Task: estimate the r²SCAN result for aluminum nitride (F-43m) (at 3 GPa).
Answer: theoretical band gap 3.95 eV
Experiment gives AlN (zincblende, F-43m) at ambient pressure a band gap of 5.34 eV.

Q: What does HSEsol give for chalcopyrite FeAgSe₂?
A: The theoretical band gap is 1.57 eV.
In experiments on it, the band gap is 0.23 eV (chalcopyrite).

Task: estimate the PBEsol+D3(BJ) result for As2S2Se (R3m).
Answer: theoretical band gap 0.36 eV
Measurements on As2S2Se (amorphous) find an optical gap of 2.1 eV.

Task: estimate the r²SCAN result for ordered Cd₀.₇₅Hg₀.₂₅S₀.₅Se₀.₅ (R3m).
Answer: theoretical band gap 0.61 eV

Q: What does HSE12 give for Rh₅W₃ (Amm2)?
A: The theoretical band gap is 0.00 eV.

Task: estimate the AM05 result for Sr₂Ca₂Pb₂P₂BiSb (Cm).
Answer: theoretical band gap 0.31 eV

Task: estimate the HISS result for Ni2AuSi (P4/mmm) (on the lattice of Ni2AuGa).
Answer: theoretical band gap 0.00 eV

Task: estimate the HSE result for AgNb₅ (Cmmm) (with the lattice vectors of Nb₅Cu).
Answer: theoretical band gap 0.00 eV

Task: estimate the GGA-PBEsol result for Al₄PtSi (P4/mmm).
Answer: theoretical band gap 0.00 eV

Q: What does r2SCAN+D3(BJ) give for Zr₂HfS₆ (C2/m)?
A: The theoretical band gap is 1.20 eV.

Task: estimate the CAM-B3LYP result for Pb₆S₃Se₂Te (C2/m).
Answer: theoretical band gap 3.34 eV

Q: What does MVS give for Ga₃Ni₂Ru (P4/mmm)?
A: The theoretical band gap is 0.00 eV.

Q: What does HSEsol give for BiCoS₄ (C2/m)?
A: The theoretical band gap is 0.00 eV.

Task: estimate the HISS+SOC result for ScLuLa₆O₂ (Fm-3m) (+1% equibiaxial strain in (001), other strain components zero).
Answer: theoretical band gap 0.00 eV

Q: What does DFT-LDA give for TlLaNa₂I₆ (R3) (at 1 GPa)?
A: The theoretical band gap is 2.83 eV.

Q: What does BLYP give for Hg₆S₂Te₃Se (Cm) (with the lattice vectors of Cd₆S₂Te₃Se)?
A: The theoretical band gap is 0.00 eV.

Q: What does HSE give for Zr4CoNi (I422)?
A: The theoretical band gap is 0.00 eV.

Task: estimate the HSE result for Y5AlSb6 (R3) (on the lattice of In5AlSb6).
Answer: theoretical band gap 1.56 eV

Task: estimate the PBEsol+SOC result for BiBa₂Sb₂ (Immm).
Answer: theoretical band gap 0.00 eV

Q: What does TPSSh give for ZnPbSSe (P6₃mc) (at 2 GPa)?
A: The theoretical band gap is 0.98 eV.

Task: estimate the CAM-B3LYP result for ordered Cd₀.₅Hg₀.₅S (I-42d).
Answer: theoretical band gap 3.67 eV

Task: estimate the rSCAN result for potassium lithium sulfate (F-43m).
Answer: theoretical band gap 5.48 eV

Q: What does r2SCAN+SOC give for ordered Zr₂As₀.₅P₀.₅ (Imma)?
A: The theoretical band gap is 0.00 eV.

Task: estimate the PBE0+SOC result for VCsN₂ (Fd-3m).
Answer: theoretical band gap 1.88 eV